Q: What does HSE06 hybrid DFT give for a defect pair of substitutional gold and substitutional carbon (Au_Si–C_Si) in c-Si (charge -1, spin 1, about C3v symmetry, nucleus: Si with 4 Si at 2.36 to 2.37 Å, 5.97 Å from the atom with the most spin, mean of 6 alike)?
A: The Voronoi spin population of the atom is 0.034 electrons, the spin-up minus spin-down s occupation in the atom's PAW sphere is 0.003 electrons, the p-orbital spin population in the atom's PAW sphere is 0.013 electrons and the d-projected spin magnetization within the atom's PAW sphere is 0.001 electrons.